First-principles data

compound & space group & case & theory & surface energy [J/m²] & experiment \\
\hline
Zn5Ga16Sn3As24 & P2 & (001) surface & r2SCAN & 0.69 & - \\
orthorhombic TiO(NO$_{3}$)$_{2}$ (titanium oxynitrate) & Fdd2 & (010) face & r2SCAN+U+rVV10 & 0.27 & - \\
Be10AlCl3F20 & C2 & (100) surface & r2SCAN & 0.19 & - \\
trigonal Ta$_{2}$Ru$_{4}$SnGe (tantalum ruthenium tin germanide) & P$\bar{3}$m1 & (01$\bar{1}$2) face & r2SCAN & 1.73 & - \\
LiTiTa3N5 & C2 & (100) surface & r2SCAN & 2.25 & - \\
SrNd2Ga2O7 & P21/c & (011) surface & r2SCAN & 0.99 & - \\
Fe13Pt3 & Amm2 & (011) surface & r2SCAN & 2.28 & - \\
tetragonal TlAg$_{16}$Ga$_{7}$B$_{8}$O$_{32}$ & I$\bar{4}$ & (101) face & r2SCAN & 0.52 & - \\
tetragonal ZrSiS (zirconium silicon sulfide) & P4/nmm & (001) face & r2SCAN & 0.36 & - \\
orthorhombic SrAl$_{2}$C$_{2}$ (strontium aluminum carbide) & Fddd & (111) face & r2SCAN & 1.24 & - \\
PdInSn & P42/mmc & (101) surface & r2SCAN & 0.74 & - \\
orthorhombic SiO$_{2}$ (silicon(IV) oxide) & Cmc2$_{1}$ & (110) face & r2SCAN+rVV10 & 1.55 & SiO2 (amorphous): mean surface energy = 0.27 J/m² (surface enthalpy) \\